DFT results

With optB86b-vdW on r2SCAN geometries, we obtain for Rh migration by the vacancy mechanism in Ir [Fm-3m] (on Ir's site, paired with a vacancy of Ir) (remark: not checked against measurements) a migration barrier (in all three dimensions) of 2.57 eV, a top of the highest hop in which the guest moves (above the lowest guest-vacancy pair) of 2.24 eV and a solute-vacancy binding energy (positive if they attract) of 0.01 eV.